Relaxed structures from a DFT study of interstitial H near the interface of Si3N4 on the polar faces of GaN

They can include metastable forms and reference structures, such as a clean host or a free molecule. Learned potentials proposed many of the starting structures, and made any amorphous part.

A periodic cell (Ga75H22N146Si50, charge +1), relaxed in r2SCAN:
293
Lattice="11.4786 0 0 -0.4415 11.4701 0 -0.2932 -0.2245 23.9293" pbc="T T T"
H 7.247 10.299 0.026
N 10.161 1.228 0.445
N 0.034 6.627 0.547
N 9.185 4.402 0.689
N 1.687 0.43 0.843
N 6.994 1.964 0.798
N 3.84 2.712 0.842
N 0.763 3.563 0.84
N 6.132 4.979 0.767
N 2.169 8.855 0.834
N 10.54 9.633 0.786
N 4.304 11.089 0.785
N 3.058 5.775 0.866
N 8.306 7.353 0.93
N 5.267 8.077 0.896
N 7.419 10.402 1.015
Ga 8.739 2.497 1.252
Ga 9.234 10.97 1.318
Ga 6.531 0.272 1.448
Ga 0.404 1.676 1.36
Ga 5.693 3.17 1.41
Ga 10.952 4.872 1.422
Ga 4.753 6.261 1.414
Ga 1.786 7.028 1.367
Ga 10.136 7.839 1.35
Ga 0.843 10.181 1.387
Ga 3.373 0.899 1.457
Ga 2.585 4.084 1.466
Ga 7.847 5.559 1.461
Ga 3.919 9.336 1.494
Ga 7 8.612 1.561
N 0.358 1.741 3.339
N 8.798 2.504 3.271
N 10.969 4.832 3.343
N 10.108 7.846 3.314
N 9.223 10.937 3.3
N 6.535 0.196 3.403
N 3.476 0.947 3.407
N 5.656 3.26 3.37
N 2.572 4.002 3.409
N 7.877 5.549 3.383
N 4.817 6.316 3.386
N 1.694 7.089 3.354
N 3.912 9.363 3.414
N 0.817 10.122 3.363
N 7.005 8.612 3.467
Ga 1.684 0.45 3.985
Ga 10.094 1.237 3.989
Ga 7.014 1.996 3.957
Ga 3.903 2.734 4.026
Ga 0.805 3.509 3.995
Ga 9.213 4.267 3.981
Ga 6.104 5.029 4.018
Ga 3.027 5.806 3.98
Ga -0.05 6.602 4.016
Ga 8.354 7.335 4.016
Ga 2.124 8.862 4.02
Ga 10.533 9.646 3.974
Ga 7.458 10.427 4.004
Ga 5.231 8.083 4.056
Ga 4.346 11.157 4.053
N 7.01 1.988 5.931
N 9.218 4.276 5.937
N 3.025 5.806 5.949
N 10.531 9.648 5.94
N 1.69 0.458 5.962
N 10.096 1.224 5.958
N 3.905 2.744 5.979
N 0.812 3.511 5.955
N 6.118 5.033 5.964
N -0.063 6.583 5.968
N 8.347 7.345 5.962
N 5.229 8.096 5.994
N 2.133 8.876 5.973
N 7.457 10.415 5.96
N 4.346 11.16 6
Ga 6.562 0.21 6.593
Ga 3.449 0.967 6.615
Ga 0.383 1.732 6.617
Ga 8.765 2.493 6.58
Ga 5.676 3.244 6.587
Ga 2.58 4.024 6.594
Ga 10.983 4.788 6.586
Ga 7.887 5.553 6.559
Ga 4.787 6.3 6.595
Ga 1.717 7.086 6.589
Ga 10.107 7.879 6.598
Ga 7.006 8.626 6.571
Ga 3.898 9.372 6.607
Ga 0.813 10.153 6.614
Ga 9.218 10.913 6.603
N 8.762 2.499 8.538
N 5.671 3.238 8.544
N 10.998 4.791 8.546
N 7.884 5.567 8.504
N 4.793 6.29 8.547
N 1.723 7.089 8.538
N 7 8.629 8.522
N 6.551 0.197 8.56
N 3.45 0.969 8.576
N 0.394 1.729 8.596
N 2.582 4.02 8.558
N 10.114 7.906 8.561
N 3.896 9.359 8.552
N 0.822 10.152 8.596
N 9.217 10.913 8.573
Ga 9.209 4.3 9.118
Ga 6.13 5.017 9.149
Ga -0.045 6.598 9.125
Ga 8.333 7.356 9.107
Ga 5.236 8.083 9.133
Ga 10.091 1.234 9.186
Ga 6.996 1.98 9.183
Ga 3.902 2.752 9.21
Ga 0.841 3.512 9.233
Ga 3.02 5.799 9.192
Ga 2.14 8.861 9.214
Ga 7.444 10.401 9.179
Ga 4.322 11.145 9.168
Ga 1.714 0.449 9.276
Ga 10.55 9.69 9.266
N 8.351 7.38 11.04
N 10.07 1.251 11.13
N 9.205 4.343 11.05
N 6.148 4.987 11.109
N 3.012 5.801 11.144
N -0.051 6.633 11.063
N 5.251 8.047 11.076
N 4.28 11.097 11.109
N 6.998 1.962 11.157
N 3.901 2.76 11.17
N 0.835 3.527 11.239
N 2.151 8.833 11.18
N 7.431 10.395 11.155
N 1.726 0.434 11.268
N 10.556 9.746 11.343
Ga 10.97 4.857 11.632
Ga 10.102 7.897 11.646
Ga 6.477 0.159 11.713
Ga 8.775 2.566 11.689
Ga 7.876 5.618 11.691
Ga 4.803 6.252 11.703
Ga 6.997 8.593 11.693
Ga 3.94 9.287 11.74
Ga 5.672 3.218 11.773
Ga 1.693 7.051 11.805
Ga 3.501 0.971 11.858
Ga 0.356 1.713 11.853
Ga 2.611 4.051 11.922
Ga 9.119 11.02 11.851
Ga 0.95 10.117 11.996
H 3.794 1.129 13.448
H 0.205 1.515 13.389
N 6.097 -0.018 13.545
N 8.95 2.957 13.544
N 10.801 5.211 13.58
N 8.136 5.795 13.613
N 5.023 6.1 13.602
N 6.977 8.281 13.591
N 1.426 7.117 13.743
N 10.022 7.842 13.653
N 4.061 8.685 13.744
N 2.95 4.278 13.798
N 9.017 -0.001 13.928
N 5.575 3.134 13.859
H -0.01 4.529 14.001
H 10.228 8.787 13.992
N 1.55 9.792 13.96
H 6.546 3.37 14.093
Si 9.164 4.564 14.084
H 4.273 9.625 14.118
Si 8.333 7.395 14.18
Si 5.481 7.611 14.199
Si -0.137 6.757 14.307
H 0.445 2.652 14.441
Si 4.557 4.644 14.355
Si 2.402 8.337 14.491
H 9.319 10.998 14.49
Si 5.57 1.318 14.562
Si 6.95 11.181 14.621
Si 8.823 1.719 14.707
N 0.544 3.404 15.131
N 7.242 1.378 15.266
Si 2.176 3.894 15.264
Si 0.911 10.592 15.26
N 1.512 0.798 15.505
N 9.211 4.323 15.747
N 10.675 10.607 15.663
N 3.364 2.725 15.843
N 4.645 0.441 15.901
N 10.095 1.823 15.897
N 5.702 7.643 15.907
N 8.482 7.873 15.851
N 6.591 10.173 15.926
N -0.382 6.773 16.023
N 4.708 4.821 16.085
Si 10.618 3.443 16.174
N 2.811 8.031 16.171
Si -0.115 0.781 16.276
Si 3.014 1.167 16.285
H 9.045 5.098 16.376
N 1.951 5.245 16.394
Si 7.035 8.594 16.453
Si 9.807 7.569 16.918
Si 4.381 7.914 16.91
N 1.297 10.017 16.897
Si 5.269 10.859 16.926
Si 4.536 3.328 16.981
H 6.421 2.05 17.066
Si 3.449 5.382 17.203
Si 0.508 5.724 17.177
Si -0.357 10.178 17.303
N 4.253 9.564 17.533
N 11.076 4.19 17.614
Si 2.517 9.156 17.615
N 5.69 2.345 17.718
H 6.814 6.028 17.835
N 2.583 1.343 17.927
N 10.306 8.899 17.942
N -0.155 0.296 17.991
N 9.396 6.413 18.089
N 4.066 6.685 18.103
N 6.853 0.11 18.174
N 3.491 3.989 18.193
N 7.092 8.756 18.157
H 2.052 0.597 18.351
N 0.605 6.733 18.594
H 8.735 2.122 18.665
Si 7.923 5.972 18.802
Si 2.671 2.719 18.94
Si 7.371 10.352 18.888
N 9.645 2.187 19.113
Si 10.061 3.866 19.061
Si 5.907 1.263 19.157
N 8.357 4.408 19.339
N 2.106 8.837 19.339
Si 10.363 0.669 19.423
Si 10.567 6.494 19.383
N 8.981 10.656 19.503
Si 6.504 8.113 19.729
Si 10.109 9.282 19.653
Si 4.28 6.261 19.832
N 4.975 -0.081 19.952
N 1.3 3.015 19.968
Si 1.607 7.255 19.953
N 3.821 2.284 20.114
N 10.93 4.959 20.077
N 5.43 4.887 20.165
N 7.5 6.846 20.249
N 2.567 5.846 20.274
N 9.897 7.755 20.318
N 4.895 7.91 20.274
N 6.641 9.742 20.322
N 6.403 2.458 20.372
Si 7.118 4.02 20.445
N 2.141 0.308 20.508
Si 1.128 4.639 20.622
N -0.028 9.878 20.599
Si 1.719 10.054 20.59
Si 3.776 0.726 20.8
Si 4.897 3.355 20.759
Si 4.78 9.725 20.81
N 10.989 0.924 21.134
Si 1.13 1.586 21.06
H -0.388 10.692 21.115
Si 8.695 7.358 21.478
H 0.164 8.221 21.524
N 0.704 7.356 21.563
N 3.137 9.866 21.68
Si 7.26 10.085 21.924
N 8.363 0.275 22.147
N 7.364 4.292 22.178
N 0.775 4.82 22.327
N 8.207 8.736 22.321
N 4.516 3.628 22.415
N 9.549 6.016 22.365
N 5.529 10.137 22.408
H 7.562 0.816 22.495
N 4.078 0.93 22.474
Si 9.802 1.25 22.505
N 1.675 2.291 22.541
N 10.121 3.025 22.521
H 5.495 6.112 22.562
Si -0.161 6.229 22.658
Si 8.97 4.386 22.843
Si 5.786 4.716 22.947
Si 0.381 3.343 23.048
Si 4.051 10.82 22.966
Si 3.429 2.397 23.051
H 1.934 8.629 23.741
H 10.177 9.394 23.694
H 7.957 7.283 23.849
H 5.012 7.908 23.806

A periodic cell (Ga75H22N146Si50, charge +1), relaxed in r2SCAN:
293
Lattice="11.4786 0 0 -0.4415 11.4701 0 -0.2932 -0.2245 23.9293" pbc="T T T"
H 7.248 10.304 0.023
N 10.161 1.23 0.446
N 0.033 6.63 0.544
N 9.183 4.403 0.686
N 1.687 0.434 0.836
N 6.993 1.966 0.793
N 3.84 2.715 0.84
N 0.762 3.566 0.838
N 6.133 4.981 0.763
N 2.168 8.858 0.83
N 10.54 9.637 0.783
N 4.304 11.092 0.784
N 3.058 5.777 0.858
N 8.306 7.356 0.927
N 5.266 8.079 0.892
N 7.419 10.405 1.012
Ga 8.735 2.501 1.256
Ga 10.136 7.842 1.349
Ga 9.234 10.971 1.321
Ga 6.532 0.276 1.449
Ga 0.406 1.679 1.362
Ga 5.694 3.172 1.41
Ga 10.95 4.875 1.421
Ga 4.752 6.263 1.413
Ga 1.787 7.031 1.365
Ga 0.844 10.184 1.385
Ga 3.372 0.902 1.458
Ga 2.585 4.089 1.466
Ga 7.846 5.562 1.46
Ga 3.918 9.337 1.493
Ga 6.999 8.615 1.559
N 0.358 1.745 3.336
N 8.798 2.508 3.269
N 10.969 4.836 3.339
N 1.695 7.093 3.349
N 10.108 7.85 3.31
N 9.222 10.941 3.298
N 6.535 0.201 3.401
N 3.475 0.952 3.405
N 5.656 3.264 3.368
N 2.572 4.006 3.406
N 7.876 5.553 3.379
N 4.816 6.32 3.382
N 3.911 9.367 3.411
N 0.817 10.127 3.359
N 7.004 8.616 3.462
Ga 1.683 0.454 3.986
Ga 10.093 1.241 3.989
Ga 7.013 2 3.958
Ga 3.903 2.739 4.026
Ga 0.805 3.513 3.995
Ga 9.212 4.272 3.98
Ga 6.104 5.034 4.018
Ga 3.026 5.811 3.982
Ga -0.049 6.606 4.013
Ga 8.354 7.338 4.013
Ga 2.123 8.865 4.018
Ga 10.534 9.65 3.973
Ga 7.458 10.431 4.003
Ga 5.23 8.086 4.054
Ga 4.345 11.16 4.052
N 7.009 1.994 5.929
N 9.218 4.282 5.932
N 3.024 5.811 5.947
N 10.532 9.653 5.935
N 1.69 0.463 5.959
N 10.095 1.231 5.955
N 3.905 2.749 5.978
N 0.812 3.517 5.952
N 6.118 5.039 5.961
N -0.063 6.588 5.961
N 8.347 7.349 5.954
N 5.229 8.1 5.989
N 2.133 8.88 5.968
N 7.456 10.42 5.957
N 4.344 11.165 5.997
Ga 6.561 0.216 6.589
Ga 3.449 0.972 6.615
Ga 0.384 1.739 6.615
Ga 8.764 2.501 6.579
Ga 5.676 3.251 6.588
Ga 2.579 4.03 6.595
Ga 10.982 4.795 6.587
Ga 7.887 5.559 6.559
Ga 4.787 6.305 6.595
Ga 1.715 7.091 6.589
Ga 10.106 7.882 6.593
Ga 7.007 8.628 6.567
Ga 3.898 9.376 6.605
Ga 0.814 10.157 6.613
Ga 9.218 10.918 6.6
N 8.76 2.509 8.534
N 5.671 3.246 8.543
N 10.996 4.798 8.543
N 7.884 5.575 8.499
N 4.792 6.295 8.545
N 1.721 7.096 8.535
N 10.114 7.91 8.547
N 7 8.63 8.513
N 3.897 9.363 8.549
N 6.548 0.205 8.553
N 3.449 0.977 8.575
N 0.396 1.737 8.593
N 2.58 4.027 8.558
N 0.825 10.159 8.591
N 9.217 10.919 8.566
Ga 9.208 4.312 9.123
Ga -0.049 6.608 9.134
Ga 8.34 7.362 9.115
Ga 5.239 8.088 9.132
Ga 10.091 1.244 9.173
Ga 6.996 1.987 9.181
Ga 3.901 2.761 9.208
Ga 0.836 3.523 9.235
Ga 6.134 5.027 9.151
Ga 3.018 5.807 9.192
Ga 2.141 8.865 9.213
Ga 7.44 10.403 9.162
Ga 4.321 11.149 9.162
Ga 1.713 0.454 9.273
Ga 10.551 9.685 9.258
N 8.356 7.39 11.036
N 10.07 1.266 11.118
N 9.201 4.354 11.053
N 6.151 4.997 11.106
N 3.01 5.808 11.142
N -0.054 6.645 11.06
N 5.253 8.054 11.073
N 7.423 10.399 11.133
N 4.278 11.101 11.105
N 6.997 1.967 11.156
N 3.901 2.768 11.171
N 0.828 3.535 11.24
N 2.153 8.839 11.178
N 1.73 0.443 11.276
N 10.561 9.755 11.305
Ga 10.963 4.877 11.647
Ga 6.479 0.161 11.703
Ga 8.774 2.579 11.689
Ga 7.877 5.638 11.712
Ga 4.802 6.258 11.698
Ga 10.102 7.91 11.724
Ga 7.004 8.596 11.693
Ga 3.942 9.288 11.742
Ga 3.509 0.979 11.837
Ga 0.352 1.723 11.847
Ga 5.676 3.232 11.769
Ga 1.683 7.055 11.809
Ga 9.123 11.016 11.775
Ga 2.602 4.061 11.916
Ga 0.936 10.114 11.975
H 0.196 1.507 13.385
N 6.073 -0.041 13.53
H 3.866 1.159 13.459
N 8.938 2.973 13.545
N 10.798 5.212 13.591
N 8.101 5.807 13.637
N 5.016 6.101 13.598
N 10.024 7.86 13.639
N 6.999 8.298 13.59
N 1.417 7.119 13.74
N 4.078 8.671 13.743
N 5.557 3.14 13.848
N 2.936 4.272 13.796
N 8.97 0.052 13.884
H -0.011 4.544 14.001
N 1.597 9.796 13.964
H 6.525 3.37 14.098
Si 9.152 4.589 14.082
Si 8.419 7.445 14.142
H 4.28 9.612 14.117
Si 5.517 7.604 14.187
Si 4.546 4.646 14.342
Si -0.203 6.841 14.266
H 9.321 11.058 14.31
H 0.423 2.641 14.437
Si 5.505 1.304 14.519
Si 2.419 8.306 14.478
Si 6.923 11.185 14.607
Si 8.775 1.743 14.7
N 7.196 1.379 15.245
N 0.534 3.364 15.154
Si 2.158 3.892 15.259
Si 0.98 10.558 15.272
H 9.971 9.935 15.427
N 1.462 0.756 15.549
N 9.191 4.313 15.747
N 10.715 10.559 15.727
N 3.333 2.706 15.838
N 8.514 7.932 15.85
N 4.615 0.417 15.899
N 10.058 1.802 15.907
N 5.729 7.63 15.902
N 6.593 10.179 15.924
N -0.382 6.789 16.019
N 4.689 4.808 16.075
Si 10.597 3.44 16.171
N 2.829 8.023 16.171
Si -0.137 0.808 16.32
Si 3 1.153 16.303
H 9.027 5.087 16.377
N 1.94 5.238 16.391
Si 7.05 8.598 16.445
Si 9.82 7.574 16.913
Si 4.407 7.894 16.897
N 1.357 10.031 16.923
Si 5.268 10.855 16.92
H 6.396 2.035 17.044
Si 4.517 3.317 16.968
Si 3.438 5.378 17.196
Si 0.496 5.734 17.157
Si -0.243 10.187 17.442
N 4.283 9.543 17.54
N 11.061 4.191 17.609
Si 2.564 9.127 17.627
N 5.672 2.333 17.704
H 6.813 6.037 17.833
N 2.582 1.343 17.941
N -0.136 0.312 18.016
N 10.333 8.915 17.955
N 9.394 6.431 18.092
N 4.068 6.677 18.097
N 6.851 0.113 18.171
N 3.484 3.985 18.187
N 7.101 8.761 18.156
H 2.141 0.577 18.423
N 0.603 6.733 18.59
H 8.719 2.122 18.685
Si 7.922 5.979 18.799
Si 2.667 2.726 18.945
Si 7.364 10.355 18.887
Si 5.902 1.265 19.147
N 9.64 2.188 19.111
Si 10.056 3.872 19.054
N 8.353 4.412 19.332
N 2.112 8.832 19.342
Si 10.567 6.495 19.381
Si 10.349 0.678 19.453
N 8.976 10.663 19.504
Si 6.503 8.116 19.724
Si 10.093 9.281 19.67
Si 4.281 6.26 19.828
N 4.969 -0.08 19.946
N 1.291 3.014 19.968
Si 1.605 7.248 19.95
N 3.812 2.288 20.12
N 10.926 4.96 20.075
N 5.428 4.887 20.16
N 7.497 6.848 20.249
N 2.567 5.843 20.271
N 9.895 7.754 20.324
N 4.894 7.911 20.269
N 6.638 9.745 20.321
N 6.399 2.461 20.359
Si 7.115 4.024 20.438
N 2.142 0.305 20.511
Si 1.122 4.638 20.62
N -0.027 9.885 20.58
Si 1.726 10.049 20.597
Si 3.777 0.73 20.802
Si 4.895 3.356 20.757
Si 4.78 9.725 20.809
N 10.989 0.922 21.142
Si 1.132 1.588 21.064
H -0.381 10.701 21.1
Si 8.689 7.356 21.481
H 0.159 8.218 21.52
N 0.703 7.357 21.559
N 3.138 9.864 21.684
Si 7.258 10.088 21.924
N 8.362 0.279 22.146
N 7.364 4.29 22.172
N 0.772 4.822 22.324
N 8.208 8.741 22.315
N 4.518 3.629 22.412
N 9.546 6.016 22.364
N 5.528 10.139 22.406
H 7.56 0.821 22.494
N 4.079 0.931 22.474
Si 9.799 1.252 22.519
N 1.677 2.294 22.54
N 10.121 3.025 22.519
H 5.497 6.112 22.556
Si -0.163 6.229 22.659
Si 8.968 4.385 22.841
Si 5.787 4.716 22.946
Si 0.381 3.345 23.049
Si 4.053 10.822 22.969
Si 3.431 2.4 23.052
H 1.935 8.632 23.738
H 10.176 9.398 23.691
H 7.957 7.283 23.846
H 5.01 7.909 23.802

A periodic cell (Ga75H22N146Si50, charge -1), relaxed in r2SCAN:
293
Lattice="11.4786 0 0 -0.4415 11.4701 0 -0.2932 -0.2245 23.9293" pbc="T T T"
H 7.239 10.314 0.023
N 10.167 1.229 0.45
N 0.038 6.625 0.554
N 9.19 4.402 0.684
N 1.694 0.43 0.849
N 7.002 1.965 0.803
N 3.849 2.715 0.841
N 0.768 3.562 0.845
N 6.141 4.98 0.758
N 2.175 8.856 0.83
N 10.546 9.634 0.782
N 4.316 11.09 0.789
N 3.065 5.775 0.868
N 8.31 7.356 0.924
N 5.271 8.078 0.89
N 7.424 10.405 1.012
Ga 8.748 2.498 1.248
Ga 10.14 7.838 1.345
Ga 9.239 10.972 1.314
Ga 0.409 1.676 1.361
Ga 5.7 3.173 1.405
Ga 10.956 4.873 1.419
Ga 4.763 6.259 1.406
Ga 1.79 7.028 1.362
Ga 0.848 10.18 1.384
Ga 6.537 0.275 1.452
Ga 3.384 0.901 1.451
Ga 2.59 4.083 1.462
Ga 7.853 5.56 1.454
Ga 3.925 9.338 1.49
Ga 7.006 8.615 1.553
N 0.361 1.742 3.339
N 8.802 2.506 3.269
N 10.972 4.833 3.34
N 1.699 7.091 3.348
N 10.11 7.848 3.309
N 9.226 10.938 3.296
N 6.54 0.199 3.405
N 3.481 0.949 3.404
N 5.662 3.263 3.368
N 2.577 4.003 3.406
N 7.88 5.551 3.376
N 4.823 6.318 3.379
N 3.916 9.364 3.411
N 0.82 10.122 3.359
N 7.008 8.614 3.459
Ga 1.688 0.451 3.985
Ga 10.096 1.238 3.991
Ga 7.019 1.999 3.961
Ga 3.909 2.735 4.025
Ga 0.809 3.511 3.996
Ga 9.215 4.269 3.981
Ga 6.108 5.032 4.02
Ga 3.032 5.809 3.978
Ga -0.046 6.604 4.011
Ga 8.355 7.336 4.015
Ga 2.128 8.862 4.02
Ga 10.536 9.648 3.975
Ga 7.462 10.428 4.007
Ga 5.236 8.083 4.056
Ga 4.351 11.158 4.055
N 7.012 1.99 5.932
N 9.216 4.277 5.931
N 3.029 5.811 5.941
N 10.532 9.65 5.933
N 1.692 0.461 5.956
N 10.095 1.227 5.953
N 3.909 2.745 5.974
N 0.814 3.516 5.951
N 6.118 5.036 5.962
N -0.061 6.587 5.954
N 8.345 7.346 5.955
N 5.233 8.097 5.989
N 2.136 8.878 5.967
N 7.458 10.415 5.958
N 4.349 11.162 5.997
Ga 6.565 0.211 6.604
Ga 3.451 0.968 6.619
Ga 0.383 1.735 6.62
Ga 8.767 2.495 6.591
Ga 5.679 3.246 6.597
Ga 2.586 4.03 6.594
Ga 10.981 4.795 6.586
Ga 7.887 5.555 6.568
Ga 4.788 6.303 6.606
Ga 1.717 7.087 6.592
Ga 10.106 7.878 6.598
Ga 7.008 8.627 6.583
Ga 3.901 9.373 6.612
Ga 0.814 10.154 6.619
Ga 9.219 10.915 6.611
N 8.762 2.5 8.542
N 5.672 3.24 8.546
N 2.59 4.03 8.545
N 10.988 4.803 8.53
N 7.881 5.567 8.504
N 1.721 7.09 8.53
N 10.109 7.902 8.541
N 6.999 8.631 8.524
N 3.899 9.36 8.547
N 6.552 0.197 8.563
N 3.451 0.972 8.57
N 0.389 1.738 8.588
N 4.792 6.295 8.551
N 0.821 10.153 8.584
N 9.215 10.916 8.566
Ga 9.209 4.304 9.137
Ga -0.049 6.608 9.145
Ga 8.336 7.357 9.128
Ga 10.091 1.231 9.204
Ga 6.997 1.981 9.2
Ga 3.9 2.756 9.218
Ga 0.84 3.536 9.216
Ga 6.13 5.021 9.168
Ga 3.016 5.807 9.211
Ga 5.236 8.088 9.156
Ga 2.14 8.861 9.22
Ga 7.449 10.401 9.202
Ga 4.32 11.144 9.181
Ga 1.708 0.453 9.275
Ga 10.544 9.676 9.273
N 8.342 7.377 11.04
N 10.073 1.248 11.147
N 9.203 4.341 11.059
N 6.142 4.986 11.116
N -0.051 6.646 11.062
N 5.244 8.054 11.09
N 4.277 11.097 11.112
N 1.714 0.45 11.248
N 6.996 1.96 11.163
N 3.895 2.762 11.169
N 0.841 3.574 11.179
N 3.007 5.812 11.156
N 2.153 8.836 11.163
N 7.438 10.398 11.168
N 10.546 9.727 11.269
Ga 6.476 0.154 11.731
Ga 8.776 2.566 11.719
Ga 10.968 4.879 11.659
Ga 7.873 5.625 11.728
Ga 4.798 6.254 11.722
Ga 10.093 7.898 11.734
Ga 6.999 8.59 11.721
Ga 0.369 1.769 11.813
Ga 5.667 3.215 11.79
Ga 1.681 7.071 11.846
Ga 3.925 9.288 11.78
Ga 3.488 0.968 11.855
Ga 2.597 4.058 11.928
Ga 9.151 10.999 11.885
Ga 0.914 10.108 11.977
H 0.254 1.878 13.334
H 3.779 1.121 13.449
H -0.34 11.254 13.386
N 6.062 -0.04 13.55
N 8.909 2.954 13.572
N 10.797 5.203 13.588
N 8.086 5.783 13.637
N 4.992 6.087 13.618
N 10.001 7.829 13.633
N 6.972 8.267 13.605
N 5.548 3.113 13.849
N 2.927 4.231 13.809
N 1.408 7.169 13.766
N 4.049 8.691 13.769
N 1.567 9.849 13.921
N 8.978 -0.008 13.952
H -0.017 4.54 14.031
H 6.517 3.338 14.102
Si 9.148 4.577 14.094
H 4.284 9.626 14.14
Si 8.405 7.424 14.163
Si 5.478 7.598 14.212
Si -0.207 6.844 14.276
Si 4.534 4.616 14.352
H 0.404 2.684 14.475
Si 2.354 8.417 14.535
H 9.244 10.946 14.516
Si 5.499 1.278 14.583
Si 0.455 10.881 14.61
Si 6.915 11.164 14.631
Si 8.775 1.716 14.737
N 0.511 3.425 15.176
N 7.186 1.359 15.279
Si 2.163 3.832 15.289
N 1.368 0.84 15.444
N 10.645 10.577 15.741
N 9.193 4.344 15.762
N 4.605 0.364 15.92
N 10.033 1.831 15.935
N 3.309 2.597 15.85
N 5.681 7.621 15.922
N 8.485 7.859 15.868
N 6.58 10.146 15.933
N -0.367 6.783 16.022
N 4.682 4.729 16.079
Si 10.587 3.451 16.195
N 2.771 8.11 16.221
Si -0.191 0.768 16.336
Si 2.878 0.999 16.31
H 9.057 5.147 16.362
N 1.968 5.223 16.4
Si 7.039 8.563 16.452
Si 9.853 7.626 16.905
Si 4.354 7.906 16.919
Si 5.266 10.822 16.934
Si 4.472 3.226 16.965
H 6.388 2.002 17.051
Si 3.465 5.337 17.204
Si 0.521 5.734 17.158
N 1.524 10.357 17.201
Si -0.125 10.213 17.305
N 11.063 4.197 17.633
N 4.327 9.517 17.617
N 5.666 2.293 17.716
Si 2.57 9.236 17.695
H 6.833 6.046 17.84
N 2.516 1.364 17.948
N 10.471 8.922 17.932
N -0.172 0.321 18.017
N 9.422 6.463 18.089
N 4.074 6.648 18.098
N 6.88 0.089 18.181
N 3.491 3.957 18.199
N 7.128 8.738 18.163
H 2.107 0.58 18.43
N 0.645 6.704 18.61
H 8.74 2.13 18.692
Si 7.957 5.996 18.788
Si 2.643 2.719 18.95
Si 7.402 10.331 18.886
Si 5.935 1.239 19.144
Si 10.07 3.87 19.073
N 9.635 2.192 19.171
N 8.364 4.422 19.326
Si 10.366 0.664 19.424
Si 10.593 6.504 19.373
N 2.176 8.787 19.418
N 9.003 10.635 19.516
Si 10.173 9.287 19.615
Si 6.519 8.103 19.722
Si 4.288 6.251 19.823
N 4.988 -0.08 19.965
N 1.278 3.01 19.992
Si 1.638 7.229 19.971
N 3.785 2.293 20.147
N 10.927 4.969 20.098
N 5.441 4.883 20.167
N 2.588 5.817 20.304
N 7.523 6.846 20.255
N 9.926 7.77 20.313
N 4.917 7.892 20.284
N 6.652 9.733 20.324
N 6.402 2.459 20.355
Si 7.118 4.029 20.42
N 2.16 0.292 20.547
Si 1.126 4.635 20.629
N 0.004 9.867 20.616
Si 1.745 10.031 20.607
Si 4.898 3.349 20.746
Si 3.789 0.732 20.808
Si 4.798 9.715 20.814
Si 1.138 1.572 21.071
H -0.363 10.675 21.132
N 10.999 0.91 21.156
Si 8.721 7.37 21.464
H 0.188 8.213 21.531
N 0.72 7.344 21.588
N 3.166 9.858 21.711
Si 7.283 10.078 21.917
N 8.377 0.273 22.15
N 7.376 4.285 22.167
N 0.78 4.815 22.341
N 8.226 8.732 22.333
N 4.532 3.626 22.412
N 9.557 6.02 22.372
N 5.557 10.135 22.418
H 7.571 0.811 22.489
N 4.104 0.932 22.486
Si 9.816 1.247 22.496
N 10.13 3.022 22.529
N 1.685 2.285 22.555
H 5.512 6.113 22.559
Si -0.156 6.225 22.657
Si 8.979 4.388 22.831
Si 5.801 4.713 22.931
Si 3.442 2.398 23.045
Si 4.076 10.818 22.965
Si 0.389 3.337 23.051
H 1.942 8.63 23.737
H 10.177 9.392 23.69
H 7.967 7.291 23.842
H 5.017 7.912 23.799
